Calculations on G-phase MnAl₁₂ with TPSS yield a N(E) within ~0.4 eV of EF of 0.293 states/eV per atom.